Simulation summary

Task: estimate the DFT (PBEsol) result for Au₄Pd₄PtBa₃ [C2/m, monoclinic] (1 + 1 superlattice).
Answer: formation energy from the elements -0.59 eV atom⁻¹

Task: estimate the r2SCAN meta-GGA result for PtNiCo₆ [P4/mmm, tetragonal] (1 + 1 superlattice).
Answer: electronic DOS in a window of about ±0.4 eV centered on the Fermi energy 0.865 states/eV per atom, spin polarisation of the electronic states near the Fermi level -66.97 % and largest atomic spin magnetic moment 2.066 μB